DFT results

ZrHfTi2N4 (C2/m)
functional: r²SCAN
mean density of states in a window of roughly ±0.4 eV centred on EF: 0.374 states/eV per atom

InAl2As2P (P3m1, #156)
functional: PBEsol
mass per unit volume: 4.088 g/cc
mean nearest-neighbour distance: 2.458 Å
unit-cell edge length a: 4.047 Å
c: 20.03 Å
mean nearest-neighbour (NN) distance of arsenic for a coordination number of 4: 2.511 Å
mean nearest-neighbour (NN) distance of phosphorus for a coordination number of 4: 2.445 Å

MgAl3 (Cmmm, #65), neutral magnesium-site vacancy, Al-rich limit, 32-atom supercell
functional: PBE
remark: doubtful: it includes the strain energy of another functional's geometry
ΔEf: 0.74 eV

ordered In0.4Al0.6As(11-20) (R3m, #160), d_slab = 8.3 Å
functional: PBEsol
mean nearest-neighbour distance: 2.493 Å
z_max − z_min of the slab's atomic positions: 7.172 Å
shortest nearest-neighbor distance: 2.430 Å

Pd2Zn (Pnma, #62)
functional: PET-OMat-S (machine-learned potential)
mean atomic volume: 14.8 Å³ per atom

ordered In0.5Ga0.5AlS3(010) (Cm, #8), d_slab = 3.7 Å
functional: PBE
calculated minimum direct energy gap: 1.522 eV

Ni2CuAl3 (P4mm, #99), neutral copper-on-aluminum antisite defect (next to 8 Al, 1 Cu and 5 Ni), relative to the pure elements, supercell of 24 atoms
functional: r²SCAN
remark: doubtful: it includes the strain energy of another functional's geometry
ΔEf: 0.75 eV

LaLu2YO6 (Pm, #6)
functional: r²SCAN
remark: doubtful: it includes the strain energy of another functional's geometry
ΔE_mix vs. Pm La3YO6 and Pm Lu3YO6: 27.00 meV atom⁻¹

ordered Mg0.75Cd0.25O (Pm-3m, #221)
functional: PBE+D3(BJ)
mean atomic volume: 10.8 Å³ per atom

TiAu4 (C2/m, #12), gold-site silver, substituted fraction x = 1/24
functional: r²SCAN
remark: doubtful
mean density of states in a window of roughly ±0.4 eV centred on EF: 0.451 states/eV per atom

wurtzite ZnSe(10-10) (P6_3mc, #186), d_slab = 7.0 Å
functional: PBE
surface energy σ: 0.27 J/m²
lab value: ZnSe (F-43m): surface energy 0.6 J/m² ((110) face, fracture energy, fracture experiments)

MoReS2Te2(110) (Imm2, #44), d_slab = 15.0 Å
functional: PET-OMAD-S (machine-learned potential)
surface energy σ: 0.59 J/m²